Computed values

According to rev-vdW-DF2//r2SCAN+rVV10, the reaction O-AlMe2* + tBuOH → O-AlMe(OtBu)* + CH4 (co-reactant's ligand exchange; following O-H* + AlMe3 → O-AlMe2* + CH4; the grafted Al is bonded to one O and one OH of the surface) on (101) face of α-cristobalite (SiO2) bearing 4.9 single silanols (≡Si–OH) per square nanometre (1.63 nm² cell) (remark: r2SCAN+rVV10 missed its lab check on barriers) has an activation barrier (from the adsorbed state) of 0.77 eV, a transition-state energy (relative to the separated reactants) of -0.35 eV and a reverse barrier (from the adsorbed products) of 1.08 eV.